First-principles data

Compound  Space group  Theory  Imaginary part of the dielectric constant due to interband transitions at 0.5 eV  Imaginary part of the dielectric constant due to interband transitions at 0.75 eV  Imaginary part of the dielectric constant due to interband transitions at 1 eV  Imaginary part of the dielectric constant due to interband transitions at 1.25 eV  Imaginary part of the dielectric constant due to interband transitions at 1.5 eV  Imaginary part of the dielectric constant due to interband transitions at 2 eV
PdNi3Sr2As4  P-4m2, no. 115  r2SCAN  55  48  34  23  15  8.3